DFT results

Calculations on ScPb2 (P21/m) with DFT-PBEsol yield a bulk modulus of 61 GPa.
With DFT (r2SCAN), we obtain for a neutral C interstitial in W2Si (I4/mcm) (24-atom cell, Si-rich) a formation energy of 2.88 eV.